Task: estimate the rev-vdW-DF2 result for the band of the O-H stretch of OH bonded to Si (one mode per cell) at the reacting site after the step O-H* + O-SiMe2(NMe2)* → (O)2SiMe2* + HNMe2 (earlier: SiMe2(NMe2)2 binds at O-H and loses NMe2 as HNMe2) on amorphous SiO2 with 4.1 OH per nm² (1.5 nm² cell) (remark: not checked against measurements; one small patch, and a learned potential made the glass; the product may have lower forms).
Answer: infrared intensity (per cell, field normal to the surface) 34 km/mol

Task: estimate the ωB97M-V//ωB97X-D3(BJ) result for the gas-phase dissociation MeCN⁺ → CH2CN⁺ + H (parent molecule: acetonitrile) (remark: not checked against measurements).
Answer: dissociation energy at 0 K 2.42 eV

Q: What does harmonic transition-state theory on r2SCAN+rVV10//rev-vdW-DF2 give for the reaction Cu(Me-amd)* + O* → Cu* + CH3NC(CH3)(O)NCH3* on Cu(111) (Me-amd: N,N'-dimethylacetamidinate) (remark: the same calculation in rev-vdW-DF2 missed its lab check on barriers; no saddle was found on the path)?
A: The log10 of the forward rate constant in s⁻¹ (200 °C, per site at unit coverages) is -4.2, the log10 of the forward rate constant in s⁻¹ (300 °C, per site at unit coverages) is -1.2, the log10 of the forward rate constant in s⁻¹ (400 °C, per site at unit coverages) is 0.8 and the log10 of the backward rate constant in s⁻¹ (300 °C, per site at unit coverages) is 11.8.

Task: estimate the rev-vdW-DF2 result for the elementary step Al(CH3)2* + TaI5* → Al(CH3)2I* + TaI4* on Al-terminated Al3Ta(110) (remark: this method missed its lab check; a lower minimum lies just before the saddle; further bonds break past the saddle; the top lies below the separated reactants or products).
Answer: activation barrier from the separately adsorbed reactants -0.11 eV

Q: What does ωB97M-V//PBE0-D3(BJ) give for the gas-phase reaction WOI2 → WI2 + O (remark: not checked against measurements)?
A: The reaction enthalpy at 298 K is 720.8 kJ/mol.

Q: What does ωB97M-V with measured sublimation enthalpies give for the reaction MoO2Cl2(g) + 4 BH3(g) → Mo(s) + 2 BH2Cl(g) + 2 BH2OH(g) + H2(g) (remark: this method missed its lab check)?
A: The reaction enthalpy at 298 K is -5.75 eV.

Q: What does LAK ΔSCF on r2SCAN geometries give for an O atom (of a hydroxyl; neighbours Ga at 2.00 Å (which has 5 O), Zn at 2.04 Å (5 O), In at 2.31 Å (5 O); H at 0.972 Å; 0.97 Å from the defect) at interstitial H (charge -1; as a hydroxyl; nearest metals Ga at 2.3 Å, Ga at 2.4 Å, Zn at 2.4 Å, In at 2.6 Å and Zn at 2.7 Å) in amorphous InGaZnO4 (remark: a learned potential made the glass; it may ionize in a larger cell; metals trap two of the electrons, and in HSE06 such forms are almost never as stable as charge +1; includes a lasting rearrangement of the glass; without the cell's charged background, about 0.2 eV higher per unit of positive charge)?
A: The core-level O 1s binding-energy shift (relative to its element's mean in the defect-free film) is 0.90 eV.

Q: What does ωB97M-V//ωB97X-D3(BJ) give for gaseous Ti(NEtMe) (name: (ethylmethylamido)titanium) (remark: a ground state's spin is unsure)?
A: The change in the cation's energy on relaxing from the neutral's geometry (the cation is rearranged) is -0.30 eV and the change in the anion's energy on relaxing from the neutral's geometry is -0.09 eV.